Calculated properties

Task: estimate the r2SCAN result for the (001) FeSnRuO6 surface (space group No. 102) (a half-occupied layer of SnO2 termination above FeO2).
Answer: vacuum work function 5.67 eV

Task: estimate the r2SCAN with HSE06 band edges result for a phosphorus-site vacancy (V_P) in magnesium silicon phosphide (space group No. 33) (site 4a at 0.1 0.15 0.4) (remark: further charges may be stable).
Answer: unpaired electron number in the q = +3 state 0.00, unpaired electron number in the q = +2 state 1, unpaired electron number in the q = +1 state 0.00, unpaired electron number in the q = 0 state 1 and unpaired electron number in the q = -1 state 0.00